Computed values

| Crystal | Case | Functional | Remark | Ea,app (from the gas-phase reactant) [eV] |
|---|---|---|---|---|
| the reaction H2O* → OH* + H* on Mo(110) precovered with 2.9 (CH3)3CN per nm² | 1.75 nm² cell | optB88-vdW//rev-vdW-DF2 | the same calculation in rev-vdW-DF2 missed its lab check on clean surfaces' barriers; any barrier to entering the layer is left out | -0.19 |
| reaction Ru(acac)2(CO)2* → Ru(acac)2(CO)* + CO* on Ru(10-15) precovered with 5.9 CO per nm² | 1.69 nm² cell, acac: acetylacetonate | RPBE//rev-vdW-DF2 | any barrier to entering the layer is left out | 2.13 |